Simulation summary

| formula | symmetry | functional | direction-averaged optical dielectric constant | direction-averaged n(0) | birefringence (ne − no) | experiment |
|---|---|---|---|---|---|---|
| GeS2 | I-42d | r2SCAN | 5.313 | 2.305 | 0.044 | GeS2 (amorphous): refractive index = 2.2 (at 589 nm) |
| Zn3Zr2TiN6 | P31m | PBEsol+U | 9.373 | 3.062 | -0.436 | - |